Simulation summary

Calculations on MgPt₂Zn (P4/mmm, No. 123) with r2SCAN yield a ρ_calc of 13.46 g cm⁻³, an energy relative to competing phases of 5 meV per atom, a cohesive energy per atom of 4.41 eV per atom and an electronic DOS g(E_F) of 0.22 per eV per atom. Calculations on Ho₂NiBi₂ (P4̄m2, No. 115) with r2SCAN yield a ρ_calc of 10.40 g cm⁻³, an energy relative to competing phases of 38 meV per atom and an electronic DOS g(E_F) of 0.13 per eV per atom. Calculations on tetragonal YOCl (P4/nmm, No. 129) with r2SCAN yield a ρ_calc of 4.59 g cm⁻³, an energy relative to competing phases of 17 meV per atom and a cohesive energy per atom of 6.18 eV per atom. With r2SCAN, we obtain for Sr₃AuH₅ (Cmcm, No. 63) a ρ_calc of 5.02 g cm⁻³ and a cohesive energy per atom of 2.88 eV per atom. With r2SCAN, we obtain for Cs₂Ag₂GeS₄ (Pccm, No. 49) a ρ_calc of 4.35 g cm⁻³, an energy relative to competing phases of 24 meV per atom and a cohesive energy per atom of 3.32 eV per atom. With PBE, we obtain for L12 Ni₃Al (nonmagnetic calculation) a ρ_calc of 7.44 g cm⁻³, a cohesive energy per atom of 4.85 eV per atom and an electronic DOS g(E_F) of 1.42 per eV per atom. When Ni3Al (L1_2, Pm-3m) is measured, the cohesive energy is 4.62 eV per atom. When Ni3Al (Pm-3m) is measured, the density is 7.5 g/cm³. With r²SCAN+D4, we obtain for HfTeO₄ (P2₁/c, No. 14) a ρ_calc of 8.18 g cm⁻³. With r2SCAN, we obtain for SrCaZnF₆ (Cmcm, No. 63) a ρ_calc of 4.22 g cm⁻³, an energy relative to competing phases of 51 meV per atom and a cohesive energy per atom of 4.82 eV per atom.